DFT results

Task: estimate the r2SCAN+rVV10 result for Y4Sb2PTe (P2/m).
Answer: main component V_zz of the EFG tensor at P -0.59 ×10²¹ V/m², P-site field-gradient asymmetry parameter 0.05, main component V_zz of the EFG tensor at Te -3.83 ×10²¹ V/m² and Te-site field-gradient asymmetry parameter 0.27

Q: What does r2SCAN meta-GGA give for RbKZnF4 (I4mm)?
A: The effective mass of electrons is 0.51 mₑ.

Q: What does r2SCAN meta-GGA give for ruthenium sesquisilicide (Pbcn)?
A: The bulk/shear modulus ratio is 1.70, the longitudinal speed of sound is 7.48 km/s, the sound velocity v_T (shear mode) is 4.30 km/s, the average sound velocity is 4.77 km/s, the Debye temperature (Θ_D) is 593 K and the minimal lattice thermal conductivity (k_min) is 1.6 W/mK.
In experiments on Ru2Si3 (phase not stated), the Debye temperature is 435 K (1.5 to 5 K).

Task: estimate the r2SCAN+U result for Mn2VO6 (P4_2/mnm).
Answer: modulus of rigidity (G) 127 GPa, Young's modulus of elasticity 324 GPa, Poisson's coefficient ν 0.27, crystal density 4.99 g cm⁻³, B 235 GPa and A^U 1.6

Q: What does HSE06 hybrid DFT give for Na2CdZn2O4 (C2/m)?
A: The calculated VBM–CBM gap is 2.39 eV.

Task: estimate the r2SCAN+rVV10 result for CsBaScBr6 (P-31c).
Answer: bromine 4p band centre (filled states only, valence band top at zero) -0.98 eV

Q: What does HSE06 hybrid DFT give for EuBi(PO4)2 (I-4m2)?
A: The calculated smallest direct gap is 2.84 eV.

Q: What does r2SCAN meta-GGA give for Sr11Mg2Si10 (C2/m)?
A: The current spin polarization is -3 %.

Q: What does r2SCAN meta-GGA give for Na5OsO6 (C2/m)?
A: The largest sphere-integrated spin magnetic moment is 0.41 μ_B.

Task: estimate the r2SCAN meta-GGA result for Mg3Ag2Ga2 (Immm).
Answer: Ag 4d PDOS per atom integrated over occupied states 9.8, centroid of the occupied Ag 4d PDOS (E_F = 0) -5.58 eV, Ga 4s PDOS per atom integrated over occupied states 1.4, centroid of the occupied Ga 4s PDOS (E_F = 0) -6.55 eV, Ga 4p PDOS per atom integrated over occupied states 2.9 and centroid of the occupied Ga 4p PDOS (E_F = 0) -3.35 eV

Task: estimate the r2SCAN shifted to the HSE06 gap result for CdB2O2(OH)4 (C2/c).
Answer: refractive index extrapolated to infinite wavelength 1.66, ion-clamped dielectric constant 2.76, real refractive index (589 nm) 1.67, birefringence in the long-wavelength limit 0.012, Δn at 589 nm 0.012 and Abbe number 77

Task: estimate the r2SCAN+rVV10 result for Ca3PCl3 perovskite.
Answer: Cl-site field-gradient asymmetry parameter 0.00, Cl quadrupolar coupling constant C_Q (absolute value) 9.52 MHz and highest-frequency Cl NQR line 4.76 MHz

Task: estimate the r2SCAN+U result for Sr2CoRuO6 (C2/m).
Answer: mean Bader charge on strontium atoms 1.64 e, mean Bader charge on cobalt atoms 1.75 e, mean Bader charge on ruthenium atoms 2.11 e and mean Bader charge on oxygen atoms -1.19 e

Q: What does r2SCAN meta-GGA give for LaMgNi8B2 (P6/mmm)?
A: The B 2p PDOS per atom integrated over occupied states is 2.8 and the centroid of the occupied B 2p PDOS (E_F = 0) is -4.68 eV.

Task: estimate the r2SCAN+rVV10 result for Ba4AlBi4 (P4_2/nmc).
Answer: centroid of the occupied Bi 6p PDOS (E_F = 0) -1.09 eV

Task: estimate the r2SCAN+rVV10 result for phosphonium bromide (P4/nmm).
Answer: average QTAIM atomic volume of P 8.7 Å3, average QTAIM atomic volume of H 8.0 Å3 and average QTAIM atomic volume of Br 35.5 Å3

Q: What does r2SCAN meta-GGA give for K2F13 (P-1)?
A: The electron density-of-states effective mass is 11 mₑ, the N_c at room temperature is 9.3e+20 per cm³, the E(next same-spin CB) − E(lowest CB) is 0.54 eV, the energy separation to the opposite-spin conduction band minimum is 0.58 eV, the effective mass (holes) is 14 mₑ and the valence-band density-of-states effective mass is 15 mₑ.

Task: estimate the r2SCAN meta-GGA result for Ag3NiSb3S8 (R-3m).
Answer: minimum Ni–S interatomic distance 2.49 Å, minimum Ag–S interatomic distance 2.68 Å and minimum Sb–S interatomic distance 2.69 Å

Task: estimate the r2SCAN meta-GGA result for YNiGa5 (P4/mmm).
Answer: lightness in the CIE L*a*b* color space 82, colour parameter a* -2, CIELAB b* (+ yellow, − blue) -2 and chroma in the CIE L*a*b* colour space 2

Task: estimate the r2SCAN meta-GGA result for BaZn2Si2O7 (Cmcm).
Answer: main component V_zz of the EFG tensor at Ba 15.4 ×10²¹ V/m², Ba-site field-gradient asymmetry parameter 0.27, Ba quadrupolar coupling constant C_Q (absolute value) 87.7 MHz, highest-frequency Ba NQR line 44.4 MHz, main component V_zz of the EFG tensor at Zn 1.17 ×10²¹ V/m² and Zn-site field-gradient asymmetry parameter 0.84

Q: What does r2SCAN meta-GGA give for Ca4AgAu3 (Pmm2)?
A: The C44 is 26.2 GPa, the C55 is 17.7 GPa and the C66 is 25.7 GPa.

Q: What does r2SCAN meta-GGA give for CaLa3Co (C2/m)?
A: The net magnetization is 0.04 Bohr magnetons per atom.

Task: estimate the r2SCAN meta-GGA result for LiPd (P-6m2).
Answer: modulus of rigidity (G) 35.6 GPa, Young's modulus of elasticity 94.0 GPa, Poisson's coefficient ν 0.32, crystal density 6.86 g cm⁻³, B 85.1 GPa and A^U 1.0

Task: estimate the r2SCAN meta-GGA result for Y2CoCu3Ga4 (P-4m2).
Answer: C11 171 GPa, C12 50.9 GPa, C13 84.0 GPa, C33 160 GPa, C44 57.3 GPa and C66 48.2 GPa